Calculations on Sb incorporated on the N sublattice in w-AlN (charge -1, spin 1/2, about Cs symmetry, nucleus: N with 4 Al at 1.86 to 1.93 Å, 1.93 Å from the atom with the most spin) with DFT-HSE06 yield a smallest-magnitude principal value of the ¹⁴N hyperfine tensor of 24.7 MHz, an intermediate-magnitude principal value of the ¹⁴N hyperfine tensor of 24.8 MHz, a ¹⁴N HFC tensor principal value of greatest magnitude of 29.0 MHz and a part of the ¹⁴N hyperfine constant a_iso due to core-electron spin polarization of -0.77 MHz.